Crystal  Symmetry  experiment  Functional  Remark  E_form [eV atom⁻¹]
Mg2CdSe2Te  Cmc21  -  optB86b-vdW  doubtful: it includes the strain energy of another functional's geometry  -0.93
CaMgAgLa  F-43m, No. 216  -  DFT-r2SCAN  -  -0.16
ScSBr  C2/m  -  DFT-r2SCAN  doubtful: it includes the strain energy of another functional's geometry  -2.04
SrHfF₆  R-3m, No. 166  -  r²SCAN+D3(BJ)-ATM  -  -4.12
Cd₃Hg₂Te₅  Imm2, No. 44  -  r²SCAN+D3(BJ)-ATM  -  -0.39
Ti₄AsN₂S  P-6m2, No. 187  -  MACE-MPA-0 (machine-learned potential)  -  -1.45
Li₂SrCaSb₂  P-3m1, No. 164  -  DFT-PBEsol  -  -0.96
Ti₅Mo  Cmmm, No. 65  -  DFT-r2SCAN  doubtful: it includes the strain energy of another functional's geometry  -0.01
SnPt₄S₃Se₇  P3m1, No. 156  -  rVV10  -  -0.36
InAsO₄  Cmcm, No. 63  InAsO4 (phase not stated): formation enthalpy = -233.8 kcal/mol (298 K)  SCAN  doubtful: it includes the strain energy of another functional's geometry  -1.61
Hf₃VAl₂C₂  P3m1, No. 156  -  MACE-MPA-0 (machine-learned potential)  -  -0.63
Re2MoS4Se2  P-6m2  -  rVV10  -  -0.42
Li₅CdCu₄  Cmmm, No. 65  -  PET-OMat-S (machine-learned potential)  -  -0.07
Ti₃CuN₂  P6₃/mmc, No. 194  -  DFT (LDA)  -  -1.47
Na₂AgNbO₄  I-42m, No. 121  -  RPA@r²SCAN  -  -1.97
Fe₂Co₃Ge  P-3m1, No. 164  -  MACE-MPA-0 (machine-learned potential)  -  -0.13
AlInSe₂  Cm, No. 8  -  PET-OMAD-S (machine-learned potential)  -  -0.61
Ta₂RhAl₃  P6₃/mmc, No. 194  -  DFT-PBEsol  -  -0.55
Sn₄GeSeTe₄  R3m, No. 160  -  DFT-r2SCAN  -  -0.23
Sc2TiZn3  Cmmm  -  DFT-HSE06  -  -0.32
KIrSe₂  R3m, No. 160  -  DFT (LDA)  doubtful: it includes the strain energy of another functional's geometry  -0.64
Ga₇P₂N₄Sb  R3m, No. 160  -  SG4  doubtful: it includes the strain energy of another functional's geometry  -0.14
Li₂AgIrCl₆  P-3m1, No. 164  -  PET-OMat-S (machine-learned potential)  -  -1.09
Mg₂HgZn₅S₈  P3m1, No. 156  -  DFT-PBEsol  -  -0.88